With rev-vdW-DF2, we obtain for trigonal ordered HfSe$_{1.5}$Te$_{0.5}$ (space group P3m1) a density of states N(E) averaged over approximately E$_F$ ± 0.4 eV of 0.349 states/eV per atom.
With DFT-PBE, we obtain for a tin-for-copper substitution (Sn$_{\mathrm{Cu}}$) in rhombohedral LiOs$_2$CuO$_6$ (space group R32) (1/4 substitution) a density of states N(E) averaged over approximately E$_F$ ± 0.4 eV of 0.613 states/eV per atom.
Calculations on Sn substituting for As (next to 1 As, 2 Ni and 1 Pt) in NiPtAs4 (space group P21/c) (1 in 16) with AM05 yield a density of states N(E) averaged over approximately E$_F$ ± 0.4 eV of 0.271 states/eV per atom.
Calculations on an indium-for-cadmium substitution (In$_{\mathrm{Cd}}$) in cubic Li$_2$CdPb (space group Fm$\bar{3}$m) (1/8 substitution) with PBE+D3(BJ) (remark: doubtful) yield a density of states N(E) averaged over approximately E$_F$ ± 0.4 eV of 0.258 states/eV per atom.
Calculations on W substituting for Mo (site 1 of 2) in delta-MoN (space group P63mc) (1 in 16) with PW91 yield a density of states N(E) averaged over approximately E$_F$ ± 0.4 eV of 0.399 states/eV per atom.
With DFT-PBE, we obtain for tetragonal Au$_2$GaSn$_2$Bi (space group P$\bar{4}$m2) (remark: doubtful) a density of states N(E) averaged over approximately E$_F$ ± 0.4 eV of 0.499 states/eV per atom.
Calculations on neutral silicon on the carbon site (Si$_{\mathrm{C}}$) (site 1 of 3) in monoclinic Si$_5$C$_3$Ge$_2$ (space group Cm) (calculated in a cell of 30 atoms) with DFT-PBEsol yield a density of states N(E) averaged over approximately E$_F$ ± 0.4 eV of 0.130 states/eV per atom.
With vdW-DF2, we obtain for tetragonal Fe$_3$CoPdNi (space group P4mm) a density of states N(E) averaged over approximately E$_F$ ± 0.4 eV of 0.879 states/eV per atom, a spin polarization ratio near the Fermi energy of -63.05 % and a largest atomic spin magnetic moment of 2.924 μB.
Calculations on a neutral platinum-site vacancy (V$_{\mathrm{Pt}}$) in orthorhombic ZrPtSi$_2$ (space group Pmma) (calculated in a cell of 32 atoms) with DFT-PBE yield a density of states N(E) averaged over approximately E$_F$ ± 0.4 eV of 0.498 states/eV per atom.
With DFT-PBE, we obtain for γ-platinum dibismuthide a density of states N(E) averaged over approximately E$_F$ ± 0.4 eV of 0.424 states/eV per atom.
With DFT-PBEsol, we obtain for a neutral Ge vacancy (site 2 of 4) in SnSi3Ge4 (space group R3m) (32-atom cell) (remark: doubtful) a density of states N(E) averaged over approximately E$_F$ ± 0.4 eV of 0.186 states/eV per atom.
Calculations on an arsenic-for-sulfur substitution (As$_{\mathrm{S}}$) in hexagonal TaWS$_2$Se$_2$ (space group P$\bar{6}$m2) (doped with 12.5% arsenic) with DFT (LDA) yield a density of states N(E) averaged over approximately E$_F$ ± 0.4 eV of 0.422 states/eV per atom.
Calculations on a cadmium-for-tin substitution (Cd$_{\mathrm{Sn}}$) (site 4 of 4) in monoclinic Ag$_5$CuSn$_2$ (space group Pm) (doped with 25% cadmium) with PBE+D3(BJ) yield a density of states N(E) averaged over approximately E$_F$ ± 0.4 eV of 0.295 states/eV per atom.
With DFT-PBE, we obtain for a gold-for-nickel substitution (Au$_{\mathrm{Ni}}$) in tetragonal NiAgCu$_2$Al$_2$ (space group P4mm) (1/4 substitution) a density of states N(E) averaged over approximately E$_F$ ± 0.4 eV of 0.291 states/eV per atom.
With DFT-PBE, we obtain for a neutral sulfur-site vacancy (V$_{\mathrm{S}}$) (site 6 of 8) in trigonal TiMo$_2$PtS$_8$ (space group P3m1) (calculated in a cell of 36 atoms) (remark: doubtful) a density of states N(E) averaged over approximately E$_F$ ± 0.4 eV of 0.379 states/eV per atom.
With PW91, we obtain for YRe2SiC (space group Cmcm) a density of states N(E) averaged over approximately E$_F$ ± 0.4 eV of 0.511 states/eV per atom.
Calculations on Ga substituting for Al (next to 9 Al and 3 Mo) in MoAl5 (space group R-3c) (10% Ga) with LAK yield a density of states N(E) averaged over approximately E$_F$ ± 0.4 eV of 0.232 states/eV per atom.
With optB86b-vdW, we obtain for tetragonal IrPdGe (space group P4/nmm) a density of states N(E) averaged over approximately E$_F$ ± 0.4 eV of 0.685 states/eV per atom.
Calculations on a neutral nickel interstitial (Ni$_{\mathrm{i}}$) in monoclinic PdNiSi$_2$ (space group P2$_1$/m) (calculated in a cell of 32 atoms) with DFT-PBE yield a density of states N(E) averaged over approximately E$_F$ ± 0.4 eV of 0.321 states/eV per atom.
With DFT-r2SCAN, we obtain for Al substituting for Si (next to 6 Co, 1 Ni and 6 Si) in Co3NiSi4 (space group R3) (25% Al) (remark: doubtful: the average over energy may be far from the value at the Fermi level itself, and can even change the other way) a density of states N(E) averaged over approximately E$_F$ ± 0.4 eV of 0.408 states/eV per atom.
Calculations on hexagonal HfSSe (space group P$\bar{6}$m2) with rev-vdW-DF2 yield a density of states N(E) averaged over approximately E$_F$ ± 0.4 eV of 0.236 states/eV per atom.
With DFT-r2SCAN, we obtain for a phosphorus-for-tin substitution (P$_{\mathrm{Sn}}$) in tetragonal ordered Ge$_{0.5}$SiSn$_{0.5}$C (space group I$\bar{4}$m2) (1/5 substitution) a density of states N(E) averaged over approximately E$_F$ ± 0.4 eV of 0.100 states/eV per atom.
With PW91, we obtain for a germanium-for-aluminum substitution (Ge$_{\mathrm{Al}}$) in CsCl-type IrAl (doped with 12.5% germanium) (remark: doubtful) a density of states N(E) averaged over approximately E$_F$ ± 0.4 eV of 0.444 states/eV per atom.
With DFT-PBE, we obtain for a neutral hafnium-site vacancy (V$_{\mathrm{Hf}}$) in rock-salt hafnium mononitride (calculated in a cell of 32 atoms) a density of states N(E) averaged over approximately E$_F$ ± 0.4 eV of 0.294 states/eV per atom.